Computed values

Within r2SCAN with HSE06 band edges, HfIr3 on an AlGaSb2(001) substrate (remark: this method failed its lab check) is found to have an Ec − EF at the interface of 0.53 eV and an EF − Ev at the interface of 0.31 eV.